DFT results

LDA gives Mg5STe4 [R3m] a heat of formation of -0.94 eV/atom. SevenNet-0 (machine-learned potential) predicts that PbCaHfSnO6 [F-43m] has a V/N of 13.9 Å³ per atom.